First-principles data

formula, symmetry, case, functional, remark, result, experiment
orthorhombic AgSn5, "Fmmm, orthorhombic", "silver-site copper, 1 in 4", DFT (r2SCAN), -, substitution energy -0.03 eV, -
orthorhombic ScSCl, "Pmmn, orthorhombic", "sheet, 1 layer", HSE06+D3, -, mean distance to the nearest neighbour 2.523 Å; height between the outermost atoms 5.529 Å; lattice constant a 3.675 Å; lattice constant b 5.080 Å, -
ScPd2Ni, P4/mmm, "neutral Ni vacancy, 32-atom cell", hybrid DFT (HSE06), "doubtful: the cells may be in different spin or electronic states, so their differences needn't come from the stated change", density of states within about 0.4 eV of the Fermi level 0.329 states/eV per atom; spin polarisation near the Fermi level -21.17 %; net spin moment of the cell 2.376 μB; largest spin moment on one atom 0.948 μB, -
monoclinic V2RuIrRh8, "C2/m, monoclinic", -, rev-vdW-DF2, -, calculated band gap 0.00 eV, -
monoclinic CaLa2Ni4Ga2(010) surface, "C2/m, monoclinic", 6.2 Å film, DFT (r2SCAN), -, mean distance to the nearest neighbour 2.497 Å; distance between the film's outermost nuclei 4.532 Å; shortest distance between two atoms 2.294 Å, -
monoclinic Rb2TiBr4I2, "C2/m, monoclinic", -, N12-SX, -, calculated band gap 2.32 eV, -
triclinic BaSiTe3(100) surface, "P-1, triclinic", 5.6 Å film, DFT (r2SCAN), -, mean distance to the nearest neighbour 2.697 Å; distance between the film's outermost nuclei 3.522 Å; shortest distance between two atoms 2.479 Å, -
tetragonal CrOF3, "P41, tetragonal", "chromium-site manganese, 1 in 8", hybrid DFT (HSE06), -, calculated widest gap near the Fermi level 3.417 eV; calculated gap between filled and empty levels 3.417 eV; net spin moment of the cell 9 μB; largest spin moment on one atom 2.540 μB, -
monoclinic SnSi3C, "Cm, monoclinic", -, PET-OMAD-S (machine-learned potential), -, formation energy 0.33 eV/atom, -
tetragonal FeRh2Ge, "I4/mmm, tetragonal", -, hybrid DFT (HSE06), -, net magnetic moment 1.06 μB/atom, "FeRh2Ge (phase not stated): saturation moment per atom 0.547 μB (77 K, in 3 kOe)"
orthorhombic SrCa2Ir, "Cmcm, orthorhombic", "neutral iridium monovacancy, 24-atom cell", SOGGA11, -, density of states within about 0.4 eV of the Fermi level 0.610 states/eV per atom, -
LaPd4Ge2, P42/mnm, "Al substituting for Ge, 1 in 8", DFT (r2SCAN), -, substitution energy -0.20 eV, -
Ba3In2Bi4, -, "(010) film, about 7 Å thick (on the ordered crystal's own axes), with Al for the outermost In", HSE12s, -, calculated band gap 0.35 eV, -
3R-YCuO2, -, "copper-site phosphorus, 1 in 13", DFT (r2SCAN), -, net spin moment of the cell 2 μB; largest spin moment on one atom 0.485 μB, -
cubic CuInSn, "F-43m, cubic", -, DFT (PBEsol), -, formation energy -0.03 eV/atom, -
tetragonal GeSiC(100) surface, "I-4m2, tetragonal", 6.6 Å film, DFT (r2SCAN), doubtful, work function 4.54 eV, -
monoclinic InAl5As6(100) surface, "C2, monoclinic", 18.3 Å film, DFT (r2SCAN), -, ionization energy 5.54 eV, -
cubic LaYCu2, "Fm-3m, cubic", -, PET-OMat-S (machine-learned potential), -, formation energy -0.18 eV/atom, -
CdGdPd2, Fm-3m, -, HLE17, -, net magnetic moment 1.75 μB/atom, -
Tl3TaS4, I-43m, "Ti substituting for Ta, 1 in 4", hybrid DFT (HSE06), doubtful: it includes the strain energy of another functional's geometry, substitution energy 1.41 eV, -
trigonal NbSi4C5, "P3m1, trigonal", "neutral carbon monovacancy (site 5 of 5), 70-atom cell", hybrid DFT (HSE06), -, density of states within about 0.4 eV of the Fermi level 0.168 states/eV per atom, -
TiMnCo4, F-43m, -, DFT (r2SCAN), doubtful, lattice constant a 6.644 Å, -
rhombohedral FePt2Ni2(11-20) surface, "R3m, rhombohedral", 9.3 Å film, DFT (PBEsol), -, work function 4.80 eV, -
Ti3In, I4/mmm, -, vdW-DF3-opt2, -, density of states within about 0.2 eV of the Fermi level 0.980 states/eV per atom; mean Fermi velocity 2.375 10⁵ m/s, -